{"compound": "SiO2(101) (α-cristobalite, 4.9 single silanols/nm²)", "system": "reaction O-H* + InMe2(dmp) → O-InMe(dmp)* + CH4 (first ligand exchange; dmp = 3-dimethylaminopropyl), 1.63 nm² cell", "method": "r²SCAN+rVV10", "remark": "not checked against measurements", "E_ads before reaction (negative = bound) [eV]": -0.85, "energy of the separated products relative to the separated reactants [eV]": -1.74, "reaction energy from separated reactants to separated products at the most favorable site found [eV]": -2.04, "reaction energy from isolated reactants to adsorbed products (before desorption) [eV]": -1.48}